DFT results

fluorinated α-Al2O3(0001) with 15.3×10¹⁴ F/cm², reaction AlCl* + F* + HCl(g) → AlCl2* + HF(g) at a top Al atom (originally bonded to 3 O and 3 F), 1.37 nm² surface cell
functional: r2SCAN+rVV10
remark: not checked against measurements; a state may be metastable
reaction energy of the ligand's uptake: 1.34 eV

YF3 (010), reaction Y(CH3)2* + F* + CH4(g) → Y(CH3)3* + HF(g) at a top Y atom (originally bonded to 8 F), 1.66 nm² surface cell
functional: RPBE//r2SCAN+rVV10
remark: not checked against measurements
reaction energy of the ligand's uptake: 4.20 eV

AlF3 in the amorphous phase, reaction Al(C2H5)2* + F* + C2H6(g) → Al(C2H5)3* + HF(g) at a top Al atom (originally bonded to 5 F), 1.39 nm² surface cell
functional: rev-vdW-DF2//r2SCAN+rVV10
remark: not checked against measurements; a state may be metastable; one site of one small amorphous model
reaction energy of the ligand's uptake: 3.06 eV

InF3(01-12), reaction In* + F* + HCl(g) → InCl* + HF(g) at a top In atom (originally bonded to 6 F), 1.17 nm² cell
functional: ωB97M-V//r2SCAN+rVV10
remark: not checked against measurements
reaction energy of the ligand's uptake: -0.33 eV